First-principles data

compound; symmetry; theory; remark; mixing energy relative to HgZnSeTe and CdZnSeTe in the P3m1 structure [meV atom⁻¹]
CdHg2Zn3Se3Te3; P31m; PBE0; doubtful: it includes the strain energy of another functional's geometry; 0.067